Calculations on LaAg$_3$Si$_2$ (No. 191) with rSCAN (remark: doubtful: it includes the strain energy of another functional's geometry) yield an E$_{form}$ of -0.09 eV atom⁻¹.

Calculations on Cd$_2$SO (No. 123) with PET-OMat-S (machine-learned potential) yield a mean atomic volume of 17.4 Å^3/atom.

Calculations on VSnS$_3$Se (No. 156) with PBE+D3(BJ) yield a magnetic moment per atom of 0.18 μB/atom.

Calculations on YScGa2O6 (P21/c) (-1% biaxial strain in the (001) plane) with DFT (PBEsol) yield an average electron effective mass of 0.39 m₀.

With r2SCAN+D3(BJ), we obtain for MgGeN$_2$ (No. 156) ([0001] axis strained uniaxially by -0.8%) a mean atomic volume of 11.8 Å^3/atom.

With AM05, we obtain for Zr$_8$O$_{13}$ (No. 148) a hole effective mass m$_h$* harmonically averaged over directions of 0.653 m₀.

With SevenNet-l3i5 (machine-learned potential), we obtain for InGa4N5 (Imm2) a shear modulus (VRH average) of 79.21 GPa and an E$_{VRH}$ of 204.3 GPa.

With r2SCAN meta-GGA, we obtain for MgZn2Te3 (P3m1) an elastic modulus C$_{33}$ of 83.94 GPa and an elastic modulus C$_{44}$ of 16.34 GPa.